{"compound": "Li3MgRh4Zn4", "space_group": "Cm, no. 8", "method": "r2SCAN+SOC", "remark": "doubtful: it includes the strain energy of another functional's geometry", "mixing enthalpy with respect to Amm2 MgRhZn and Amm2 LiRhZn [meV/atom]": 15.62}
{"compound": "LiMg3Rh4Zn4", "space_group": "Cm", "method": "HSE12+SOC", "remark": "doubtful: it includes the strain energy of another functional's geometry", "mixing enthalpy with respect to Amm2 MgRhZn and Amm2 LiRhZn [meV/atom]": 14.08}
{"compound": "LiMgRh2Zn2", "space_group": "P1, no. 1", "method": "r2SCAN+SOC", "remark": "doubtful: it includes the strain energy of another functional's geometry", "mixing enthalpy with respect to Amm2 MgRhZn and Amm2 LiRhZn [meV/atom]": 2.305}